{"compound": "hexagonal La5Sb3", "space_group": "P63/mcm, hexagonal", "method": "LDA", "density of states within about 0.4 eV of the Fermi energy [states/eV per atom]": 0.984}